Simulation summary

Within MS-PBEl, Ti substituting for Nb in NbVGe2Sb2 in P4mm (1 in 4) (remark: doubtful: it includes the strain energy of another functional's geometry) is found to have a substitution energy of -0.28 eV. Within GGA-PBEsol, La substituting for Ba (next to 4 Al and 8 Ga) in Ba2Ga3Al in Fmmm (1 in 8) is found to have a substitution energy of -0.32 eV. Within HSE, an indium-on-gallium substitution (In_Ga) (next to 8 Ga and 4 La) in LaScGa6 in P4/mmm (substituted fraction x = 1/24) is found to have a substitution energy of 0.27 eV. A silver-on-magnesium substitution (Ag_Mg) in chalcopyrite MgGeP2 (substituted fraction x = 1/10) was studied in GGA-PBEsol (remark: doubtful), where its substitution energy equals 1.82 eV. A fluorine-on-oxygen substitution (F_O) (site 1 of 4) in SrSnO3 in C2221 (substituted fraction x = 1/24) was studied in HSE (remark: doubtful: it includes the strain energy of another functional's geometry), where its substitution energy equals 0.55 eV. Within MACE-MPA-0+D3(BJ) (machine-learned potential), a silicon-on-germanium substitution (Si_Ge) in ordered Mg1.5Zn0.5GeO4 in R-3m (substituted fraction x = 1/4) is found to have a substitution energy of -2.95 eV. A gallium-on-cadmium substitution (Ga_Cd) (site 3 of 3) in CuCd6InO8 in P-42m (substituted fraction x = 1/12) was studied in N12 (remark: doubtful: it includes the strain energy of another functional's geometry), where its substitution energy equals -2.50 eV. Within r2SCAN+SOC, a cadmium-on-aluminum substitution (Cd_Al) in D03 Cu3Al (substituted fraction x = 1/8) (remark: doubtful: it includes the strain energy of another functional's geometry) is found to have a substitution energy of 1.10 eV.